Computed values

- MoCoGa [No. 107]: r2SCAN meta-GGA total magnetic moment per atom 0.24 μB per atom
- Co6PdPt3Ni6 [No. 42]: r2SCAN meta-GGA total magnetic moment per atom 1.13 μB per atom
- Ti2NbPt3 [No. 74]: DFT (PBEsol) total magnetic moment per atom 0.04 μB per atom
- V2HfMoO8 [No. 35]: HSE06 hybrid DFT total magnetic moment per atom 0.17 μB per atom
- KCrTe2 [No. 166]: WC total magnetic moment per atom 0.75 μB per atom
- TaCo2Ni, (0001) film, about 12 Å thick (on the ordered crystal's own axes): DFT (PBEsol) total magnetic moment per atom 0.27 μB per atom
- (010)-oriented Rb2TiF5 surface [No. 71], 12.6 Å film: r2SCAN+D3(BJ)-ATM total magnetic moment per atom 0.12 μB per atom
- thulium (Tm), (001)-oriented film, about 8 Å thick, with La for the outermost Tm: PBEsol+U (remark: doubtful) total magnetic moment per atom 0.63 μB per atom
- Ca2MnN3 [P-1]: r2SCAN meta-GGA total magnetic moment per atom 0.17 μB per atom
- (100)-oriented YScCr2O8 surface [No. 119], 3.5 Å film: r2SCAN meta-GGA total magnetic moment per atom 0.17 μB per atom
- cobalt(II) chromate (CoCrO4) [No. 63]: HSE06 hybrid DFT total magnetic moment per atom 0.17 μB per atom
- Ta2NbCoWMo4 [No. 8]: DFT (PBEsol) total magnetic moment per atom 0.17 μB per atom